Computed values

Compound & System & Theory & Remark & Result \\
\hline
OH-terminated amorphous HfO$_{2}$ (6.7 OH nm⁻²) & reaction O-H* + Y(MeCp)3 → O-Y(MeCp)2* + MeCpH (Y(MeCp)3 = tris(methylcyclopentadienyl)yttrium) at a full inhibitor layer of (dimethylamino)trimethylsilane (bound by SiMe3(NMe2) + H* → SiC3H9* + C2H7N; 2.5 per nm²), 1.19 nm² slab cell, gas phase at 10 Pa & transition-state theory on rev-vdW-DF2//r²SCAN+rVV10 & not checked against measurements; a surface atom is drawn up, over an unknown barrier; an unconfirmed saddle; one patch of a glass that a learned potential made; with estimated vibrations & log10 of the net rate per site in s⁻¹, ignoring competing reactions (150 °C) -23.6; log10 of the net rate per site in s⁻¹, ignoring competing reactions (250 °C) -19.7; log10 of the net rate per site in s⁻¹, ignoring competing reactions (350 °C) -17.0 \\
amorphous Al2O3 with 7.2 OH per nm² & reaction O-H* + Ru(C6H6)(chd) → O-Ru(C6H6)(chd·H)* (Ru(C6H6)(chd) = (benzene)(1,3-cyclohexadiene)ruthenium), 1.11 nm² cell & rev-vdW-DF2//r²SCAN+rVV10 & not checked against measurements; one patch of a glass that a learned potential made; other bonds change too; the slab has a lower form & reaction energy (from the separated reactants to the adsorbed products, with the surface annealed) -0.95 eV \\
Co (0001), bare & reaction C2H3O2* + H2O → AcOH + OH* at a full inhibitor layer of acetic acid (bound by AcOH → C2H3O2* + ½ H2; 6.8 per nm²), 1.47 nm² slab cell, gas phase at 10 Pa & transition-state theory on rev-vdW-DF2//r²SCAN+rVV10 & r2SCAN+rVV10 missed its lab check on layers' densities and losses; an upper limit; from a constrained structure, not a true saddle; other bonds change too; with estimated vibrations & log10 of the net rate per site in s⁻¹, ignoring competing reactions (150 °C) 1.9; log10 of the net rate per site in s⁻¹, ignoring competing reactions (250 °C) 2.2; log10 of the net rate per site in s⁻¹, ignoring competing reactions (350 °C) 2.4; log10 of the net rate per site in s⁻¹, ignoring competing reactions (450 °C) 2.5 \\
Ru (0001), bare & reaction Ru(EtCp)2 → C14H17Ru* + H* (by C-H scission; Ru(EtCp)2 = bis(ethylcyclopentadienyl)ruthenium) at a full inhibitor layer of acetone (bound by acetone → C3H5O* + ½ H2; 4.4 per nm²), less one molecule per cell,, A = 1.57 nm² per cell & optB88-vdW//r²SCAN+rVV10 & not checked against measurements; an unconfirmed saddle; the inhibitors move aside, over an unknown barrier & transition-state energy (relative to the separated reactants) -0.30 eV; activation barrier (from the adsorbed state) 1.07 eV; shift of the transition-state energy by the inhibitor (inhibited less uninhibited surface, each at its best site) 1.37 eV \\
OH-terminated amorphous InGaZnO$_{4}$ (6.9 OH nm⁻²) & reaction O-H* + MoF6 → O-MoF5* + HF (with that O pulled off the surface in the product's settled form), A = 1.16 nm² per cell & r²SCAN+rVV10 & this method missed its lab check on barriers; one patch of a glass that a learned potential made; other bonds change too; the slab has a lower form & transition-state energy (relative to the separated reactants) -1.04 eV \\
OH-terminated amorphous SiO$_{2}$ (4.1 OH nm⁻²) & reaction [C8H18O3P]* + Ru(tmm)(CO)3 → [C8H18O3P]Ru(tmm)(CO)2* + CO (Ru(tmm)(CO)3 = tricarbonyl(trimethylenemethane)ruthenium) at a full inhibitor layer of octylphosphonic acid (bound by OctPO3H2 + OH* → PC8H18O3* + H2O; 4.1 per nm²), A = 1.45 nm² per cell & ωB97M-V//r²SCAN+rVV10 & not checked against measurements; from a constrained structure, not a true saddle; one patch of a glass that a learned potential made; the slab has a lower form & transition-state energy (relative to the separated reactants) 3.77 eV; activation barrier (from the adsorbed state) 4.44 eV \\
β-Si3N4(0001) with 6.0 OH and 6.0 NH per nm², carrying the product of O-H* + RuCp2 → O-Ru(C5H5)* + CpH & reaction Ru(C5H5)* + H2 → RuH(C5H5)* + H* (with that H on an atom that held the fragment), 1.50 nm² cell & ωB97M-V//r²SCAN+rVV10 & not checked against measurements; a higher saddle may lie on the way; an unconfirmed saddle; the slab has a lower form & activation barrier (from the adsorbed state) 1.00 eV; transition-state energy (relative to the separated reactants) 0.43 eV \\
amorphous WO3 with 4.1 OH per nm² (a model of tungsten's native oxide), carrying the product of Ru(PhEt)(Et-chd) → Ru(PhEt)* + Et-chd & H2 adsorbed, A = 1.46 nm² per cell & transition-state theory on optB88-vdW//r²SCAN+rVV10 & not checked against measurements; its electronic state is in doubt; one patch of a glass that a learned potential made; the precursor's own reaction is doubtful & log10 of the rate constant of molecular desorption in s⁻¹ (150 °C) 12.6; log10 of the rate constant of molecular desorption in s⁻¹ (250 °C) 12.7; log10 of the rate constant of molecular desorption in s⁻¹ (350 °C) 12.8; log10 of the rate constant of molecular desorption in s⁻¹ (450 °C) 12.8 \\
bare Cu(111) & (cyclopentadienyl)tris(dimethylamido)hafnium adsorbed on a full inhibitor layer of butanoic acid (bound by nPrCOOH → C4H7O2* + ½ H2; 6.1 per nm²), 1.48 nm² cell & r²SCAN+rVV10 & not checked against measurements & molecular adsorption energy (negative if bound) -0.55 eV \\
W (110), bare & reaction C3H9Si* → CH3* + C2H6Si* at a full inhibitor layer of chlorotrimethylsilane (bound by SiMe3Cl → SiC3H9* + Cl*; 2.0 per nm²), A = 1.48 nm² per cell & r²SCAN+rVV10 & this method missed its lab check on layers' densities and losses & activation barrier 0.70 eV \\
bare TiN(100) slab & reaction [C8H17O3P]H* + MoO2Cl2 → [C8H17O3P]MoOCl2(OH)* at a full inhibitor layer of octylphosphonic acid (bound by OctPO3H2 → PC8H18O3* + ½ H2; 5.0 per nm²), less one molecule per cell,, A = 1.78 nm² per cell & r²SCAN+rVV10 & its electronic state is in doubt & Bader charge of the reacting H atom at the transition state 0.64 e; Bader charge of the reacting Mo atom at the transition state 2.28 e \\
Cu2O(100) with 5.6 bridging OH per nm² (a model of copper's native oxide), carrying the product of O-H* + CoCp2 → O-Co(C5H5)* + CpH & reaction Co(C5H5)* + H2 → CoH* + CpH, 1.43 nm² cell & optB88-vdW//r²SCAN+rVV10 & not checked against measurements; a spin crossing wasn't calculated; the precursor's own reaction is doubtful & transition-state energy (relative to the separated reactants) 0.38 eV \\
AlN(0001), with NH2 on three in four of the top Al atoms and NH3 on the rest, carrying the product of N-H* + RuCp2 → N-Ru(C5H5)* + CpH & reaction Ru(C5H5)* + H2 → RuH* + CpH, 1.00 nm² cell & rev-vdW-DF2//r²SCAN+rVV10 & not checked against measurements; the polar slab has an unscreened field; the reference surface relaxed to a lower form & reaction energy (from the separated reactants to the adsorbed products) 1.04 eV \\
Si(100)-(2×1), with one H on each dimer atom, carrying the product of Ru(dmbd)(CO)3 → Ru(dmbd)(CO)2* + CO & reaction Ru(dmbd)(CO)2* + H2 → RuH(CO)2(dmbd·H)* (and then RuC8H12O2 leaves to the gas), 1.18 nm² slab cell, gas phase at 10 Pa & transition-state theory on HSE06-D3(BJ)//r²SCAN+rVV10 & not checked against measurements; an approximate top, which may be no true saddle & Arrhenius activation energy of the reaction from the adsorbed state (250 °C) 1.46 eV; log10 of the rate constant of the reaction from the adsorbed state in s⁻¹ (250 °C) -1.3; log10 of the reverse rate constant in s⁻¹ (250 °C) 4.7; log10 of the reaction probability per collision (250 °C) -13.9 \\
amorphous RuO$_{2}$ film on Ru(0001) bearing 3.8 OH/nm² (model of the native oxide on Ru) & tetrakis(dimethylamido)hafnium adsorbed on a full inhibitor layer of acetylacetone (enol) (bound by Hacac + OH* → C5H7O2* + H2O; 2.5 per nm²), A = 1.57 nm² per cell & transition-state theory on rev-vdW-DF2//r²SCAN+rVV10 & not checked against measurements; its electronic state is in doubt; one patch of a glass that a learned potential made; with estimated vibrations & Arrhenius activation energy of molecular desorption (250 °C) 1.03 eV; log10 of the rate constant of molecular desorption in s⁻¹ (150 °C) 9.9; log10 of the rate constant of molecular desorption in s⁻¹ (250 °C) 12.3 \\
Si$_{0.5}$Ge$_{0.5}$(100) terminated with OH on the Si atom and H on the Ge atom of every dimer, on alternate sides of the row & reaction Ge-H* + Ru(EtCp)2 → Ge-Ru(EtCp)* + EtCpH (Ru(EtCp)2 = bis(ethylcyclopentadienyl)ruthenium) at a full inhibitor layer of (dimethylamino)trimethylsilane (bound by SiMe3(NMe2) + H* → SiC3H9* + C2H7N; 3.3 per nm²), less one molecule per cell,, A = 1.22 nm² per cell & HSE06-D3(BJ)//r²SCAN+rVV10 & not checked against measurements; one random arrangement of the alloy & reaction energy (from the separated reactants to the adsorbed products) 1.23 eV \\
Pt (111), bare & reaction Ru(EtCp)(dmpd) → C14H19Ru* + H* (by C-H scission; Ru(EtCp)(dmpd) = (2,4-dimethylpentadienyl)(ethylcyclopentadienyl)ruthenium), A = 1.07 nm² per cell & r²SCAN+rVV10 & this method missed its lab check on barriers; a higher saddle may lie on the way; crowded by its periodic images; its electronic state is in doubt & transition-state energy (relative to the separated reactants) -2.34 eV \\
Rh (111), bare & reaction Ru(EtCp)2 → Ru(EtCp)* + EtCp* (Ru(EtCp)2 = bis(ethylcyclopentadienyl)ruthenium) at a full inhibitor layer of (dimethylamino)trimethylsilane (bound by SiMe3(NMe2) → SiC5H14N* + ½ H2; 2.0 per nm²), less one molecule per cell,, A = 0.99 nm² per cell & rev-vdW-DF2//r²SCAN+rVV10 & not checked against measurements; its electronic state is in doubt; r2SCAN+rVV10's magnetism here may be an artefact & reaction energy (from the separated reactants to the adsorbed products) -1.47 eV \\
model native oxide of Mo: a-MoO$_{3}$, 4.1 OH nm⁻² & reaction [C5H5N]* + Ru(tmm)(CO)3 → [C5H5N]Ru(tmm)(CO)2* + CO (Ru(tmm)(CO)3 = tricarbonyl(trimethylenemethane)ruthenium) at a full inhibitor layer of pyridine (bound by pyridine → C5H4N* + H*; 2.0 per nm²), less one molecule per cell,, A = 1.46 nm² per cell & optB88-vdW//r²SCAN+rVV10 & not checked against measurements; a structure isn't fully relaxed; one patch of a glass that a learned potential made & reaction energy (from the separated reactants to the separated products) 1.37 eV \\
w-CoO(0001) with a bridging OH density of 5.7 × 10¹⁴ cm⁻² (Co native oxide model) & reaction MoCl5 → MoCl4* + Cl* at a full inhibitor layer of butylphosphonic acid (bound by BuPO3H2 → PC4H10O3* + H*; 2.8 per nm²), less one molecule per cell,, 1.40 nm² slab cell, gas phase at 10 Pa & transition-state theory on HSE06-D3(BJ)//r²SCAN+rVV10 & not checked against measurements; a surface atom is drawn up, over an unknown barrier; from a constrained structure, not a true saddle; in the adsorbed product the ligand only bridges to the surface; its electronic state is in doubt; with estimated vibrations & log10 of the reverse rate constant in s⁻¹ (400 °C) 4.3 \\
amorphous TiO2 with 4.1 OH per nm², carrying the product of O-H* + Mo(PhEt)2 → O-Mo(PhEt)(PhEt·H)* & reaction Mo(PhEt)(PhEt·H)* + H2 → Mo(PhEt·H)(H2)* + PhEt (with the co-reactant's H-H bond parted), 1.46 nm² cell, gas at 10 Pa & transition-state theory on HSE06-D3(BJ)//r²SCAN+rVV10 & not checked against measurements; a higher saddle may lie on the way; a lower path may exist; an unconfirmed saddle; from a constrained structure, not a true saddle; its electronic state is in doubt; one patch of a glass that a learned potential made; the precursor's own reaction is doubtful & log10 of the rate constant of the reaction from the adsorbed state in s⁻¹ (250 °C) -1.3 \\
clean (111) surface of copper in comparison with amorphous Ta$_{2}$O$_{5}$ bearing 4.7 OH per square nanometer & initial uptake of (cyclopentadienyl)trimethoxohafnium with no inhibitor, 10 Pa precursor partial pressure & transition-state theory on optB88-vdW//r²SCAN+rVV10 (no better than guessing on published processes) & r2SCAN+rVV10 missed its lab check on sticking probabilities; first steps on ideal surfaces, not a film's selectivity; one patch of a glass that a learned potential made; the slab has a lower form; this approach missed its lab check on selectivity & log10 of the uptake rate on Cu(111) over that on Ta2O5 (250 °C) -6.0 \\
bare Mo(110) & reaction AlCl3 → AlCl* + Cl* + Cl* at a full inhibitor layer of (dimethylamino)trimethylsilane (bound by SiMe3(NMe2) → SiC5H14N* + ½ H2; 2.0 per nm²), 1.54 nm² cell & optB88-vdW//r²SCAN+rVV10 & not checked against measurements; a higher saddle may lie on the way; the inhibitors move aside, over an unknown barrier & transition-state energy (relative to the separated reactants) -1.96 eV; activation barrier (from the adsorbed state) 0.04 eV \\